Calculated properties

r2SCAN on r2SCAN+rVV10 geometries gives a surface Si atom (bonded to Si and 3 Ni, and to 2 O of the adsorbate; 0.6 Å above the adsorbate-free surface's top heavy atom) beside reacted RuO4 (split into O3Ru (on Ni and Si) and O (on Si)) on pristine NiSi(010) in the Pnma setting with b as the smallest lattice parameter (adsorbed at an areal density of 0.89/nm²) (remark: the thin slab distorts; the surface is metastable, as it has a lower form; other products may be lower) a Bader charge of Si (ground state) of 1.82 e and a Bader charge of Si (with the core hole, counting its charge) of 1.29 e.
DFT-r2SCAN predicts that a pair made of a magnesium atom occupying a silicon lattice site and the potassium interstitial (Mg$_\text{Si}$–K$_\text{i}$) in alpha-quartz silica (defect charge of -1) has a Bader charge of Si (one atom 3.1 Å from the defect's centre) of 3.21 e, a Bader charge of O (one atom 3.2 Å from the defect's centre) of -1.58 e, a Bader charge of O (one atom 3.3 Å from the defect's centre) of -1.62 e, a Bader charge of O (one atom 3.4 Å from the defect's centre) of -1.63 e, a Bader charge of O (one atom 3.5 Å from the defect's centre) of -1.62 e and a Bader charge of O (mean over 2 atoms 3.8 Å from the defect's centre) of -1.62 e.
r2SCAN on r2SCAN+rVV10 geometries predicts that a Si atom (in H2ISi; bonded to 2 H and I, and to Ge of the surface) of reacted SiH2I2 (split into H2ISi (on Ge) and I (on Ge)) on Ge(100)-p(2×2) (clean, buckled dimers) (adsorbed at an areal density of 0.78/nm²) (remark: other products may be lower; less sure, as electrons probably drifted into a level that the hole pulls down) has a Bader charge of Si (with the core hole, counting its charge) of 0.77 e and an adsorbate's gain of Bader electrons with the core hole (which overstates the charge transfer) of 0.74.
DFT-r2SCAN predicts that the iridium interstitial (Ir$_\text{i}$) in β-silicon nitride (defect charge of -1) has a Bader charge of Si (mean over 2 atoms 3.8 Å from the defect's centre) of 3.08 e and a Bader charge of N (mean over 3 atoms 4.0 Å from the defect's centre) of -2.30 e.
r2SCAN on r2SCAN+rVV10 geometries gives a Si atom (bonded to 3 O and C, and to O of the surface) of intact adsorbed (3-aminopropyl)triethoxysilane on hydroxylated monoclinic HfO2(-111), with 2.3 terminal OH and 2.3 bridging OH per nm² (coverage 0.76 per nm²) (remark: partly dissociated, with a bond stretched by over 18%; a bond of the surface opens) a Bader charge of Si (ground state) of 3.12 e, a Bader charge of Si (with the core hole, counting its charge) of 2.96 e and an adsorbate's gain of Bader electrons with the core hole (which overstates the charge transfer) of 0.28.
DFT-r2SCAN gives Si$_\text{i}$ migration in cubic ZrN (zirconium nitride) (Fm-3m, #225) a Bader charge of Si (at the transition state) of 0.32 e, a magnetic moment of Si (at the transition state) of 0.0 μB, a relaxation volume (at the transition state) of 24.3 Å³ and a shortest Si-N distance (at the transition state) of 1.71 Å.
DFT-r2SCAN predicts that F on C's site next to P on C's site in 4H-SiC (P63mc) (4H polytype, charge 0, on the C site with 4 Si at 1.89 Å, atom: Si with 2 C at 1.88 to 2.06 Å, 1 F at 2.16 Å, 1 P at 2.27 Å and 1 Si at 2.38 Å, 2.2 Å from the defect) has a Bader charge of Si (ground state) of 1.75 e and a change in the Bader charge of Si (from the perfect crystal) of -0.98 e.
r2SCAN on r2SCAN+rVV10 geometries gives a Si atom (bonded to 4 F) of intact adsorbed SiF4 on uncovered (110) face of molybdenum (adsorbed at an areal density of 0.89/nm²) (remark: at best metastable, as a reacted form is lower) a Bader charge of Si (ground state) of 2.31 e, a Bader charge of Si (with the core hole, counting its charge) of 2.21 e and an adsorbate's gain of Bader electrons with the core hole (which overstates the charge transfer) of 0.84.
r2SCAN on r2SCAN+rVV10 geometries predicts that a surface Si atom (bonded to 3 Co and 2 Si, and to N of the adsorbate; 0.1 Å above the adsorbate-free surface's top heavy atom; one of 3 alike) beside intact adsorbed Zr(NMe2)4 on bare CoSi2(111), ending in a Si-Co-Si trilayer (coverage 0.91 per nm²) has a Bader charge of Si (ground state) of 0.92 e and a Bader charge of Si (with the core hole, counting its charge) of 0.07 e.
r2SCAN on r2SCAN+rVV10 geometries predicts that a surface Si atom (bonded to 3 Si, and to O of the adsorbate; 2.0 Å below the adsorbate-free surface's top heavy atom) beside reacted MoO2Cl2 (turned into Cl3MoO2 (with Cl from the slab, on Si)) on Si(100)-(2×1), with one Cl on each dimer atom (coverage 0.85 per nm²) (remark: other products may be lower) has a Bader charge of Si (ground state) of 0.80 e and a Bader charge of Si (with the core hole, counting its charge) of -0.20 e.
DFT-r2SCAN gives a pair made of nitrogen on the oxygen site and oxygen on the nitrogen site (N$_\text{O}$–O$_\text{N}$) in sinoite (disilicon dinitride oxide) (charge -2, atom: Si with 3 N at 1.80 to 1.81 Å, 1 O at 2.27 Å and 1 Si at 2.39 Å, 1.3 Å from the defect) a Bader charge of Si (ground state) of 2.07 e and a change in the Bader charge of Si (from the perfect crystal) of -1.06 e.
r2SCAN on r2SCAN+rVV10 geometries predicts that a Si atom (bonded to 3 C and Cl) of intact adsorbed SiMe3Cl on O-precovered Ru(0001) (0.25 ML, hcp sites, 2×2) (adsorbed at an areal density of 0.99/nm²) (remark: at best metastable, as a reacted form is lower) has a Bader charge of Si (ground state) of 2.77 e, a Bader charge of Si (with the core hole, counting its charge) of 1.78 e and an adsorbate's gain of Bader electrons with the core hole (which overstates the charge transfer) of 0.49.
DFT-r2SCAN gives vacancy-assisted silicon migration in hexagonal Os (osmium) (P6$_3$/mmc, #194) (occupying the Os lattice site, associated with a missing Os atom) a Bader charge of Si (in the lowest state) of 0.57 e, a magnetic moment of Si (in the lowest state) of 0.0 μB, a relaxation volume (in the lowest state) of -5.2 Å³ and a shortest Si-Os distance (in the lowest state) of 2.63 Å.
r2SCAN on r2SCAN+rVV10 geometries gives a Si atom (bonded to 3 H, and to Ti of the surface) of intact adsorbed SiH4 on clean C54-TiSi$_2$(001) slab (adsorbed at an areal density of 0.64/nm²) (remark: the thin slab distorts; the surface is metastable, as it has a lower form) a Bader charge of Si (ground state) of 1.86 e, a Bader charge of Si (with the core hole, counting its charge) of 0.90 e and an adsorbate's gain of Bader electrons with the core hole (which overstates the charge transfer) of 1.13.
r2SCAN on r2SCAN+rVV10 geometries gives a Si atom (in H7NSi3; bonded to 2 H and N, and to Ni of the surface) of reacted trisilylamine (split into H7NSi3 (on Al and Ni) and 2 × H (on Ni)) on bare NiAl(110) (coverage 1.08 per nm²) (remark: other products may be lower) a Bader charge of Si (ground state) of 1.93 e, a Bader charge of Si (with the core hole, counting its charge) of 1.17 e and an adsorbate's gain of Bader electrons with the core hole (which overstates the charge transfer) of 1.03.
DFT-r2SCAN gives a pair made of a silicon atom occupying an aluminum lattice site and a native oxygen interstitial (Si$_\text{Al}$–O$_\text{i}$) in corundum (alumina) (charge -1, atom: Si with 6 O at 1.70 to 2.00 Å, part of the defect) a Bader charge of Si (ground state) of 3.21 e.
r2SCAN on r2SCAN+rVV10 geometries gives a Si atom (in Cl2HSi; bonded to H and 2 Cl, and to Ti of the surface) of reacted SiHCl3 (split into Cl2HSi (on Ti) and Cl (on Ti)) on TiN(100) (clean surface) (adsorbed at an areal density of 0.86/nm²) (remark: other products may be lower) a Bader charge of Si (ground state) of 1.53 e, a Bader charge of Si (with the core hole, counting its charge) of 0.95 e and an adsorbate's gain of Bader electrons with the core hole (which overstates the charge transfer) of 0.79.
DFT-r2SCAN predicts that Si$_\text{i}$ migration in cubic HfN (hafnium nitride) (Fm-3m, #225) has a Bader charge of Si (in the lowest state) of -0.70 e, a magnetic moment of Si (in the lowest state) of 0.0 μB, a relaxation volume (in the lowest state) of 22.7 Å³ and a shortest Si-N distance (in the lowest state) of 1.71 Å.
r2SCAN on r2SCAN+rVV10 geometries predicts that a surface Si atom (bonded to 3 Ge, and to O of the adsorbate; 2.8 Å below the adsorbate-free surface's top heavy atom) beside reacted H2O2 (split into O (on Si), OH (on Si) and H2O (with OH from the slab, with no bond to the surface)) on Si$_{0.5}$Ge$_{0.5}$(100) with Si–OH and Ge–H on every dimer, alternating sides along the dimer row (adsorbed at an areal density of 0.82/nm²) (remark: one random arrangement of the alloy; other products may be lower) has a Bader charge of Si (ground state) of 1.14 e and a Bader charge of Si (with the core hole, counting its charge) of 0.38 e.